Task: estimate the r²SCAN+U result for monoclinic Tl2PbNpI8 (P2/m).
Answer: net magnetic moment 0.00 μB/atom